DFT results

Within HSE06 on r2SCAN geometries, ZnO (space group P63mc) doped with 2.6×10²¹ cm⁻³ Mo (6.25% of the Zn sublattice) (periodic neutral impurities, r2SCAN lattice of the undoped host, spin-orbit coupling neglected) (remark: not checked against measurements; its carriers are neither clearly free nor bound) is found to have an energy shift of the top of the valence band on doping, with the cores of the host atoms lined up of -0.077 eV, a valence-band-edge spectral weight after doping of 73 %, a fraction of the valence band edge state on molybdenum of 0.3 %, an energy of the minority-spin valence band edge relative to the majority-spin edge of 0.025 eV, a doping-induced conduction band edge shift (aligned at the host cores) of -0.258 eV and a Bloch character retained by the conduction band edge of 96 %.
Within r²SCAN, Cd at the (10-12)[1-210] symmetric tilt grain boundary in hcp Ti (substituting on the most open Ti site, one solute atom per 0.81 nm²) (remark: this method missed its lab check; the host has moments that may be an artifact) is found to have a solute segregation energy, referenced to a substitutional site in bulk Ti (negative values favour segregation) of -0.10 eV.
Within r2SCAN-D4//ωB97X-D3(BJ), the gas-phase dissociative ionization e⁻ + MoMe(CO)2 → Mo(CO)2⁺ + CH3 + 2 e⁻ (remark: not checked against measurements) is found to have a 0 K thermochemical threshold energy of 9.79 eV.
W65P35 in the amorphous state (melt-quench model, fixed atomic positions) was studied in r2SCAN + Kubo-Greenwood on PBEsol geometries (remark: this method missed its lab check on glasses; a learned potential made the glass), where its residual resistivity equals 175 μΩ cm.
a-InGaZnO (In:Ga:Zn = 1:3:6) with one O atom replaced by F (site: O, original bonds: O–Ga 1.82 Å, O–Ga 1.83 Å, O–Zn 1.98 Å) was studied in HSE06 (relaxed in HSE06) (remark: a learned potential made the glass; not checked against measurements; one site in one model; the ion has left its site, so it's more like an interstitial near a neutral vacancy), where its charge-state transition level (+/-) under the CBM equals -0.15 eV.
A full inhibitor layer of acetylacetone (enol) (bound by Hacac → C5H7O2* + ½ H2) on clean (0001) facet of Co (grafting density 2.7 molecules/nm², 1.47 nm² simulation cell) was studied in rev-vdW-DF2//r2SCAN+rVV10 (remark: r2SCAN+rVV10 missed its lab check on layers' densities and losses), where its average reaction energy per molecule equals -0.97 eV and its ΔE for re-adding the most weakly bound molecule to the layer equals -0.69 eV.
Within HSE06 on r2SCAN geometries, a Ga atom (bonded to 4 O; 3.34 Å from the defect) at an O vacancy (charge +2; the missing O was bonded to 3 Ga; nearest metals Ga at 2.4 Å, Ga at 2.5 Å, Ga at 2.6 Å, Ga at 2.8 Å and Zn at 3.0 Å) in amorphous gallium-zinc oxide (2:1 Ga:Zn) (remark: such values missed their lab check; a learned potential made the glass; includes a lasting rearrangement of the glass) is found to have a ⁷¹Ga quadrupole coupling C_Q (eQV_zz/h) of 18.4 MHz.
interstitial oxygen in amorphous indium gallium zinc oxide (In:Ga:Zn = 1:2:1) (at a site where it rests at charge 0 as a peroxide ion, with O bonded to Ga at 1.97 Å, Zn at 2.06 Å, and O bonded to In at 2.15 Å, In at 2.16 Å, Fermi level at the conduction band minimum, against ½O2) was studied in r²SCAN (remark: a learned potential made the glass; not checked against measurements, and a related check on crystals missed; one site in one model), where its energy required to form the defect in charge state 0 equals 0.59 eV and its energy required to form the defect in charge state -2 equals -0.72 eV.